Simulation summary

HISS + transition-state theory with a kT/h prefactor predicts that a Si dangling bond (backed by two Si and one Ge, a centre of the Pb family) near the interface of SiO₂ on Si₀.₇₅Ge₀.₂₅(001) pseudomorphic to Si (0.9 Å into the Si0.75Ge0.25 from interface 1, total charge 0, reaction: Si-H + HF → Si-F + H2) (remark: one path at one site in one model; the products have a lower arrangement; not checked against measurements) has a log10 of the reverse-reaction rate per second with zero-point vibrational energy correction, 125 °C of -13.8 and a log10 of the reverse-reaction rate per second with zero-point vibrational energy correction, 400 °C of -2.6.